{"formula": "TiN (100), bare", "case": "reaction Ru(EtCp)(dmpd) → Ru(EtCp)* + dmpd* (Ru(EtCp)(dmpd) = (2,4-dimethylpentadienyl)(ethylcyclopentadienyl)ruthenium) at a full inhibitor layer of aniline (bound by aniline → C6H6N* + ½ H2; 4.5 per nm²), less one molecule per cell,, cell footprint 1.78 nm², gas pressure set to 10 Pa", "xc": "transition-state theory on r2SCAN+rVV10", "remark": "not checked against measurements; a structure isn't fully relaxed; from a constrained structure, not a true saddle; the inhibitors move aside, over an unknown barrier; with estimated vibrations", "log10 of the reaction probability per surface collision at 250 °C": -40.3}
{"formula": "bare W(110)", "case": "reaction MoOF4 → MoF4* + O*, 1.13 nm² cell, gas at 10 Pa", "xc": "transition-state theory on r2SCAN+rVV10", "remark": "this method missed its lab check on sticking probabilities; a higher saddle may lie on the way", "log10 of the reaction probability per surface collision at 250 °C": 0.0}